formula & space group & case & experiment & theory & remark & result \\
\hline
CaMn$_2$As$_2$ & P2$_1$/m & - & - & PBEsol+DMFT & - & maximum PM-phase persistent d-shell moment 2.525 μ_B; largest unscreened (instantaneous) d-shell local moment 2.998 μ_B \\
FeAsS$_4$ & C2/m & - & - & MS-PBEl & not the ground state; doubtful: the gap is so narrow that the bands may be crossed or inverted & calculated VBM–CBM gap 0.12 eV \\
RbZnAs & P6$_3$/mmc & at the lattice parameters of KZnAs & - & DFT (PBEsol) & doubtful & static dielectric constant 15.5 \\
zinc-blende BP & F$\bar{4}$3m & -2% uniaxial strain parallel to [110] & unstrained BP (sphalerite, F-43m): density = 2.9 g/cm³ (low-temperature form) & r2SCAN meta-GGA & - & ρ 3.021 g/cm^3; mean NN distance 1.945 angstrom; shortest bond length from B to its first coordination sphere 1.945 angstrom; maximum distance from B to its first-shell neighbors 1.963 angstrom; mean transverse normal strain 0.212 % \\
CuSbSe & Pnma & - & - & r2SCAN meta-GGA & - & unit-cell parameter a 12.35 angstrom; b lattice parameter 4.127 angstrom; unit-cell parameter c 5.845 angstrom; ρ 5.893 g/cm^3; mean NN distance 2.462 angstrom \\
Zr2Se & P-3m1 & - & - & SCAN & - & D(E) averaged from about 0.2 eV below to about 0.2 eV above E$_F$ 0.329 states/eV per atom; mean carrier speed at the Fermi energy 3.049 10⁵ m/s \\
Mg$_3$Zn$_2$CdCl$_6$ & C2/m & - & - & rVV10 & - & electron effective mass 0.24 m₀ \\
Cs$_2$SnHgBr$_6$ & R$\bar{3}$ & - & - & evGW0@r²SCAN & - & calculated direct band gap 2.176 eV \\
V2O2IBr3 & P1 & - & - & r²SCAN+rVV10 & doubtful & largest local magnetic moment (spin contribution) 0.826 μ_B \\
ordered Hg$_{0.75}$Zn$_{0.25}$Te & Amm2 & - & - & r2SCAN meta-GGA & - & maximum distance from Hg to its first-shell neighbors 2.851 angstrom \\
WPd6Zn & P4/mmm & - & - & HSE06 hybrid DFT & doubtful: it includes the strain energy of another functional's geometry & formation energy per atom -0.32 eV/atom \\
ordered K$_2$S$_{0.5}$Se$_{0.5}$ & P4/mmm & - & - & DFT (PBEsol) & - & electron effective mass 0.33 m₀ \\